Within PBEsol, Mg4Zn3CdS8 in C2 is found to have an electron effective mass of 0.21 m_e.